Simulation summary

B3LYP-D4/C-PCM with no outer waters predicts that [Cu(C2H8N2)(OH)] in water (distorted T-shaped, singlet, ligand bound by 2 amine N; ligand, in any protonation state: ethylenediamine) has a shortest bond length from Cu to the ligand's amine N of 1.979 Å, a longest bond length from Cu to the ligand's amine N of 2.418 Å and a copper–hydroxide bond length of 1.886 Å.